At the PBEsol on r2SCAN geometries level, C on N's site at the coherent twin boundary through the cations on (111) in HfN (Fm-3m) (remark: not checked against measurements; the reference site may not be converged) shows a segregation energy (on the site nearest the fault plane, negative if bound) of 0.103 eV and a segregation energy (on the lowest site near the fault, negative if bound) of -0.031 eV.
According to PBEsol on r2SCAN geometries, Nb solute atom at an Re lattice site near the I2 SF on (0001) of Re (P6_3/mmc) (remark: not checked against measurements) has a segregation energy (on the site nearest the fault plane, negative if bound) of -0.423 eV.
According to RPBE on rescaled rev-vdW-DF2 geometries, one indium atom incorporated substitutionally on the tantalum sublattice 0.6 Å beneath the epsilon-TaN(10-11) surface terminated by nitrogen (In relaxes off the site) (remark: the same calculation in rev-vdW-DF2 missed its lab check on pure metals; reference state: metastable, as a structure with a displaced host atom lies lower) has a segregation energy (from the like site 3.7 Å deep, negative if this site is favored) of -3.93 eV.
According to r2SCAN (VASP), Ga on Au's site at the coherent twin boundary on (111) in Au (Fm-3m) (remark: not checked against measurements) has a segregation energy (on the site nearest the fault plane, negative if bound) of -0.023 eV.
According to BEEF-vdW on rescaled rev-vdW-DF2 geometries, Ir in place of one Si atom 3.0 Å below the Co/Si-terminated CoSi(100) surface (remark: the same calculation in rev-vdW-DF2 missed its lab check on pure metals) has a segregation energy (from the like site 4.4 Å deep, negative if this site is favored) of -0.10 eV.
At the PBEsol on r2SCAN geometries level, Bi solute atom at an Os lattice site near the I2 SF on (0001) of Os (P6_3/mmc) (remark: not checked against measurements; the reference site may not be converged) shows a segregation energy (on the site nearest the fault plane, negative if bound) of -1.248 eV.
According to RPBE on r2SCAN geometries, Zn solute atom at an Ta lattice site, coherent TB on (112), in Ta (Im-3m) (after sliding sideways from the ideal structure) (remark: not checked against measurements; the reference site may not be converged) has a segregation energy (on the site nearest the fault plane, negative if bound) of -0.065 eV.
According to RPBE on rescaled r2SCAN geometries (VASP), S solute atom at an Ag lattice site, coherent TB on (111), in Ag (Fm-3m) (remark: not checked against measurements) has a segregation energy (on the site nearest the fault plane, negative if bound) of -0.014 eV.
According to r2SCAN (VASP), Si on Sc's site at the coherent twin boundary on (111) in Al3Sc (Pm-3m) (a mirror twin) (remark: not checked against measurements; the reference site may not be converged) has a segregation energy (on the site nearest the fault plane, negative if bound) of -0.173 eV and a change in the fault energy per 1% of sites (of the Sc sites, estimated for a dilute random solution) of -2.6 mJ/m².
At the PBEsol on rescaled r2SCAN geometries (VASP) level, Sn on B's site at the coherent twin boundary on (111) in BP (F-43m) (a rotation twin, charge +1) (remark: not checked against measurements; uncertain by about 0.005 eV from the potential step across the fault) shows a segregation energy (on the site nearest the fault plane, negative if bound, from the side of the polar fault on which the guest's energy is lower) of -0.143 eV.
At the rev-vdW-DF2 level, arsenic replacing one titanium atom 1.0 Å below the silicon-terminated (021) face of C49-TiSi2 (axes a < c < b, As relaxes off the site) (remark: this method missed its lab check on pure metals; the real surface would probably be partly covered by its own adatoms; reference state: metastable, as a structure with a displaced host atom lies lower) shows a segregation energy (from the like site 4.5 Å deep, negative if this site is favored) of -1.86 eV.
At the rev-vdW-DF2 level, substitutional Si at the Ni site 1.4 Å below the Al-terminated NiAl(100) surface (remark: this method missed its lab check on pure metals; metastable, as the impurity lies over 1 eV lower away from the site) shows a segregation energy (from the like site 4.3 Å deep, negative if this site is favored) of -0.32 eV.
According to r2SCAN meta-GGA, Rh on Hf's site at the I2 stacking fault on (0001) in Hf (P63/mmc) (remark: not checked against measurements; a lower structure may be missing) has a segregation energy (on the site nearest the fault plane, negative if bound) of -0.078 eV and a segregation energy (on the lowest site near the fault, negative if bound) of -0.179 eV.
According to PBEsol on r2SCAN geometries, S substituting for Pt at the unstable stacking fault for 1/6[11-2] slip on (111) in Pt (Fm-3m) (remark: not checked against measurements; a lower structure may be missing) has a segregation energy (on the site nearest the fault plane, negative if bound) of -0.232 eV.
According to HSE06 on r2SCAN geometries (VASP), Li in an interstitial site at the coherent twin boundary with (111) twin plane in Si (Fd-3m) (charge +1) (remark: not checked against measurements) has a segregation energy (on the lowest site in the fault, negative if bound) of -0.118 eV.
At the r2SCAN meta-GGA level, Os substituting for Ti at the unstable stacking fault for 1/3[-12-10] slip on (10-10) in Ti (P6_3/mmc) (remark: not checked against measurements; a lower structure may be missing; this method probably overstates the magnetism) shows a segregation energy (on the site nearest the fault plane, negative if bound) of -0.453 eV and a segregation energy (on the lowest site near the fault, negative if bound) of -0.706 eV.
According to HSE06 on r2SCAN geometries (VASP), substitutional O on the Si site at the (4,4) quadruple Shockley stacking fault on the (0001) plane in C1 Si1 (P6_3mc) (4H polytype, Zhdanov numbers counted towards the Si face, charge 0) (remark: not checked against measurements) has a segregation energy (on the site nearest the fault plane, negative if bound, from the bulk's hexagonal site) of -0.008 eV.
At the r2SCAN+rVV10 on rescaled rev-vdW-DF2 geometries level, Si-terminated MnP-type RhSi(011) with one Si atom replaced by Zr at a depth of 1.4 Å (axes b < a < c) (remark: the same calculation in rev-vdW-DF2 missed its lab check on pure metals; a whole plane shifted sideways, so it may depend on the slab's size; reference state: a whole plane shifted sideways, so it may depend on the slab's size) shows a segregation energy (from the like site 4.2 Å deep, negative if this site is favored) of -0.10 eV.
At the HSE06 on r2SCAN geometries level, Zn-site Sc at the (111) ISF in S1 Zn1 (F-43m) (charge +1) (remark: not checked against measurements) shows a segregation energy (on the site nearest the fault plane, negative if bound, from the side of the polar fault on which the guest's energy is lower) of -0.046 eV.
At the PBEsol on rescaled r2SCAN geometries (VASP) level, interstitial Li at the coherent twin boundary on (111) in BAs (F-43m) (a rotation twin, charge +1) (remark: not checked against measurements; uncertain by about 0.005 eV from the potential step across the fault) shows a segregation energy (on the lowest site in the fault, negative if bound, from the side of the polar fault on which the guest's energy is lower) of 0.018 eV and a segregation energy (on the lowest site near the fault, negative if bound, from the side of the polar fault on which the guest's energy is lower) of -0.001 eV.
At the RPBE on rescaled rev-vdW-DF2 geometries level, iridium substituting for a single silicon atom 0.6 Å beneath the nickel-terminated (100) surface of delta-Ni2Si (axes b < a < c) (remark: the same calculation in rev-vdW-DF2 missed its lab check on pure metals) shows a segregation energy (from the like site 3.5 Å deep, negative if this site is favored) of -0.38 eV.
At the rev-vdW-DF2 level, one Nb_Ti substitutional defect at 2.2 Å depth under the TiN(100) surface (remark: this method missed its lab check on pure metals; run without spin, though it may be magnetic; reference state: run without spin, though it may be magnetic) shows a segregation energy (from the like site 4.2 Å deep, negative if this site is favored) of -0.01 eV.